First-principles data

Compound; Symmetry; Case; Theory; Result
cesium rubidium tin oxide CsRbSn2O3; R-3m, rhombohedral; -; r²SCAN; formation energy from the elements -1.6 eV atom⁻¹
Ca2Mg2SiGe; Pmc21; -; PBEsol+D3(BJ); calculated VBM–CBM gap 0.0 eV
Ru6Co intermetallic; R-3m, rhombohedral; under an applied pressure of 1.5 GPa; GGA-PBEsol; "cell parameter a 4.172 Å; lattice constant c 19.06 Å; D_calc 11.54 g/cm^3; mean nearest-neighbour distance 2.448 Å; average distance from the Ru site to its 8 nearest neighbors 2.601 Å"
barium calcium magnesium arsenide BaCaMg4As4; Cmmm, orthorhombic; -; AK13; "onset of the high-absorption region (α ≥ 10/μm) 2.723 eV; reflectance R at λ = 589 nm 27.54 %; index of refraction n for 589 nm light 3.208; k at 589 nm 0.005; index of refraction n for 193 nm light 1.373; k at 193 nm 2.332"
rubidium potassium barium phosphide RbKBa2P2; P-4m2, tetragonal; -; HSE; "C33 48.76 GPa; C44 8.30 GPa; VRH Poisson's ratio 0.302; longitudinal wave velocity of the polycrystalline aggregate 3.472 km/s; transverse sound velocity vt of the polycrystalline aggregate 1.850 km/s; Debye temperature from elastic constants 182.8 K"
TlAu2PO4; I-42m, tetragonal; same cell size and shape as KAu2PO4; r²SCAN; calculated VBM–CBM gap 0.7 eV
NiO2F; C222_1, orthorhombic; -; r²SCAN; lowest zone-center optical phonon frequency (negative if imaginary) 147.3 cm-1
nickel tin antimonide Ni2SnSb; P-6m2, hexagonal; (11-20) biaxial strain, ε = +1.5%; PET-OMat-S (machine-learned potential); "ΔE vs. the undeformed cell 3.324 meV per atom; mean in-plane normal stress in the tension-positive convention 1.988 GPa"
sodium gallium oxide NaGaO2; R-3m, rhombohedral; -; HSE; calculated minimum vertical band gap 2.856 eV
potassium titanium nitride K2TiN2; P-3m1, trigonal; (0001) biaxial strain, ε = -2.4%; MS-PBEl; density of states within about 0.2 eV of the Fermi energy 0.428 states/eV per atom
Ga2O2ClBr; Pmm2, orthorhombic; -; r2SCAN+D3(BJ); atomic volume 17 Å^3/atom
ZnN6; C2; -1% biaxial strain in the (001) plane; PET-MAD-S 1.6+D3(BJ) (machine-learned potential); "ΔE vs. the undeformed cell 0.476 meV per atom; mean in-plane normal stress in the tension-positive convention -0.516 GPa"